{"compound": "C8H8Br2CoN4", "space_group": "I4122", "method": "r2SCAN+rVV10 and HSE06", "frequency of the strongest IR mode [1/cm]": 1418, "intensity of the strongest IR band [km/mol]": 503, "IR intensity summed over all modes [km/mol]": 2086, "largest ω_LO among the polar modes [1/cm]": 3219}
{"compound": "monoclinic VNaCs2O4", "space_group": "P21/m", "method": "r2SCAN meta-GGA", "frequency of the strongest IR mode [1/cm]": 787, "intensity of the strongest IR band [km/mol]": 954, "IR intensity summed over all modes [km/mol]": 3454, "largest ω_LO among the polar modes [1/cm]": 876}
{"compound": "hexagonal SnCuSm3S7", "space_group": "P63", "method": "r2SCAN meta-GGA", "frequency of the strongest IR mode [1/cm]": 222, "intensity of the strongest IR band [km/mol]": 1375, "IR intensity summed over all modes [km/mol]": 4734, "largest ω_LO among the polar modes [1/cm]": 394}
{"compound": "monoclinic AuBiO2", "space_group": "P21/m", "method": "r2SCAN meta-GGA", "frequency of the strongest IR mode [1/cm]": 235, "intensity of the strongest IR band [km/mol]": 599, "IR intensity summed over all modes [km/mol]": 2625, "largest ω_LO among the polar modes [1/cm]": 648}
{"compound": "cubic Mo2CaO4", "space_group": "Fd-3m", "method": "PBEsol+U", "frequency of the strongest IR mode [1/cm]": 419, "intensity of the strongest IR band [km/mol]": 2698, "IR intensity summed over all modes [km/mol]": 4412, "largest ω_LO among the polar modes [1/cm]": 617}
{"compound": "BaCaAuBi", "space_group": "F-43m", "method": "r2SCAN+rVV10 and r2SCAN", "frequency of the strongest IR mode [1/cm]": 101, "intensity of the strongest IR band [km/mol]": 732, "IR intensity summed over all modes [km/mol]": 1080, "largest ω_LO among the polar modes [1/cm]": 143}
{"compound": "monoclinic copper niobate", "space_group": "C2/m", "method": "r2SCAN and HSE06", "frequency of the strongest IR mode [1/cm]": 538, "intensity of the strongest IR band [km/mol]": 3335, "IR intensity summed over all modes [km/mol]": 10957, "largest ω_LO among the polar modes [1/cm]": 911}
{"compound": "MgCd7O8", "space_group": "P3m1", "method": "r2SCAN meta-GGA", "frequency of the strongest IR mode [1/cm]": 367, "intensity of the strongest IR band [km/mol]": 3314, "IR intensity summed over all modes [km/mol]": 8754, "largest ω_LO among the polar modes [1/cm]": 532}
{"compound": "tetragonal TaCu2AgSe4", "space_group": "P-42m", "method": "r2SCAN+rVV10 and r2SCAN", "frequency of the strongest IR mode [1/cm]": 271, "intensity of the strongest IR band [km/mol]": 129, "IR intensity summed over all modes [km/mol]": 197, "largest ω_LO among the polar modes [1/cm]": 276}
{"compound": "rhombohedral YKS2", "space_group": "R-3m", "method": "r2SCAN+rVV10 and r2SCAN", "frequency of the strongest IR mode [1/cm]": 200, "intensity of the strongest IR band [km/mol]": 1236, "IR intensity summed over all modes [km/mol]": 1539, "largest ω_LO among the polar modes [1/cm]": 323}
{"compound": "cubic AlIrHfMg", "space_group": "F-43m", "method": "r2SCAN meta-GGA", "frequency of the strongest IR mode [1/cm]": 140, "intensity of the strongest IR band [km/mol]": 1102, "IR intensity summed over all modes [km/mol]": 1621, "largest ω_LO among the polar modes [1/cm]": 343}
{"compound": "Ca5(BO3)3F", "space_group": "Cm", "method": "r2SCAN meta-GGA", "frequency of the strongest IR mode [1/cm]": 1257, "intensity of the strongest IR band [km/mol]": 3522, "IR intensity summed over all modes [km/mol]": 12328, "largest ω_LO among the polar modes [1/cm]": 1373}
{"compound": "rhombohedral In7Te10", "space_group": "R32", "method": "r2SCAN+rVV10 and r2SCAN", "frequency of the strongest IR mode [1/cm]": 141, "intensity of the strongest IR band [km/mol]": 302, "IR intensity summed over all modes [km/mol]": 2101, "largest ω_LO among the polar modes [1/cm]": 198}
{"compound": "orthorhombic SnGa2GeS6", "space_group": "Fdd2", "method": "r2SCAN+rVV10 and r2SCAN", "frequency of the strongest IR mode [1/cm]": 369, "intensity of the strongest IR band [km/mol]": 484, "IR intensity summed over all modes [km/mol]": 3572, "largest ω_LO among the polar modes [1/cm]": 423}
{"compound": "zircon-type dysprosium vanadate", "method": "r2SCAN meta-GGA", "frequency of the strongest IR mode [1/cm]": 796, "intensity of the strongest IR band [km/mol]": 2803, "IR intensity summed over all modes [km/mol]": 5580, "largest ω_LO among the polar modes [1/cm]": 970}
{"compound": "Hg3BeS4", "space_group": "I-42m", "method": "r2SCAN meta-GGA", "frequency of the strongest IR mode [1/cm]": 476, "intensity of the strongest IR band [km/mol]": 1286, "IR intensity summed over all modes [km/mol]": 3633, "largest ω_LO among the polar modes [1/cm]": 512}
{"compound": "Mg6Se5S", "space_group": "C2/m", "method": "r2SCAN meta-GGA", "frequency of the strongest IR mode [1/cm]": 203, "intensity of the strongest IR band [km/mol]": 1259, "IR intensity summed over all modes [km/mol]": 5785, "largest ω_LO among the polar modes [1/cm]": 333}
{"compound": "RbBe2B2O4(BO3)", "space_group": "Pmn21", "method": "r2SCAN meta-GGA", "frequency of the strongest IR mode [1/cm]": 1172, "intensity of the strongest IR band [km/mol]": 1159, "IR intensity summed over all modes [km/mol]": 11113, "largest ω_LO among the polar modes [1/cm]": 1581}
{"compound": "tetragonal Bi2NdO4Br", "space_group": "P4/mmm", "method": "r2SCAN meta-GGA", "frequency of the strongest IR mode [1/cm]": 264, "intensity of the strongest IR band [km/mol]": 5020, "IR intensity summed over all modes [km/mol]": 7355, "largest ω_LO among the polar modes [1/cm]": 522}
{"compound": "CsCoO2", "space_group": "Cmce", "method": "r2SCAN+U and HSE06", "frequency of the strongest IR mode [1/cm]": 667, "intensity of the strongest IR band [km/mol]": 1476, "IR intensity summed over all modes [km/mol]": 3108, "largest ω_LO among the polar modes [1/cm]": 818}
{"compound": "tetragonal barium peroxide", "space_group": "I4/mmm", "method": "r2SCAN meta-GGA", "frequency of the strongest IR mode [1/cm]": 169, "intensity of the strongest IR band [km/mol]": 630, "IR intensity summed over all modes [km/mol]": 917, "largest ω_LO among the polar modes [1/cm]": 355}
{"compound": "LiRuF6", "space_group": "R-3", "method": "r2SCAN and HSE06", "frequency of the strongest IR mode [1/cm]": 631, "intensity of the strongest IR band [km/mol]": 987, "IR intensity summed over all modes [km/mol]": 2759, "largest ω_LO among the polar modes [1/cm]": 729}
{"compound": "tetragonal strontium hydride chloride", "space_group": "P4/nmm", "method": "r2SCAN meta-GGA", "frequency of the strongest IR mode [1/cm]": 778, "intensity of the strongest IR band [km/mol]": 1873, "IR intensity summed over all modes [km/mol]": 2963, "largest ω_LO among the polar modes [1/cm]": 1075}
{"compound": "rhombohedral SiP2S6", "space_group": "R3", "method": "r2SCAN+rVV10 and r2SCAN", "frequency of the strongest IR mode [1/cm]": 307, "intensity of the strongest IR band [km/mol]": 1705, "IR intensity summed over all modes [km/mol]": 3768, "largest ω_LO among the polar modes [1/cm]": 582}
{"compound": "rhombohedral In2Zn2O5", "space_group": "R3m", "method": "r2SCAN meta-GGA", "frequency of the strongest IR mode [1/cm]": 305, "intensity of the strongest IR band [km/mol]": 2114, "IR intensity summed over all modes [km/mol]": 5120, "largest ω_LO among the polar modes [1/cm]": 728}
{"compound": "half-Heusler NiYSb", "method": "r2SCAN meta-GGA", "frequency of the strongest IR mode [1/cm]": 198, "intensity of the strongest IR band [km/mol]": 289, "IR intensity summed over all modes [km/mol]": 396, "largest ω_LO among the polar modes [1/cm]": 210}
{"compound": "K3BAs2", "space_group": "C2/c", "method": "r2SCAN+rVV10 and r2SCAN", "frequency of the strongest IR mode [1/cm]": 996, "intensity of the strongest IR band [km/mol]": 1413, "IR intensity summed over all modes [km/mol]": 1955, "largest ω_LO among the polar modes [1/cm]": 1029}
{"compound": "tetragonal RuScSbO6", "space_group": "P42nm", "method": "r2SCAN and HSE06", "frequency of the strongest IR mode [1/cm]": 445, "intensity of the strongest IR band [km/mol]": 2987, "IR intensity summed over all modes [km/mol]": 10690, "largest ω_LO among the polar modes [1/cm]": 792}
{"compound": "trigonal TiYSbO6", "space_group": "P-31c", "method": "r2SCAN meta-GGA", "frequency of the strongest IR mode [1/cm]": 294, "intensity of the strongest IR band [km/mol]": 2765, "IR intensity summed over all modes [km/mol]": 9898, "largest ω_LO among the polar modes [1/cm]": 731}
{"compound": "monoclinic Cd2HgSe3", "space_group": "Cc", "method": "r2SCAN+rVV10 and r2SCAN", "frequency of the strongest IR mode [1/cm]": 154, "intensity of the strongest IR band [km/mol]": 307, "IR intensity summed over all modes [km/mol]": 1076, "largest ω_LO among the polar modes [1/cm]": 199}
{"compound": "triclinic MnInB2O6", "space_group": "P-1", "method": "r2SCAN+U and HSE06", "frequency of the strongest IR mode [1/cm]": 1186, "intensity of the strongest IR band [km/mol]": 3060, "IR intensity summed over all modes [km/mol]": 9078, "largest ω_LO among the polar modes [1/cm]": 1419}
{"compound": "BaCrF4", "space_group": "I4/mcm", "method": "r2SCAN+U and HSE06", "frequency of the strongest IR mode [1/cm]": 468, "intensity of the strongest IR band [km/mol]": 414, "IR intensity summed over all modes [km/mol]": 1364, "largest ω_LO among the polar modes [1/cm]": 565}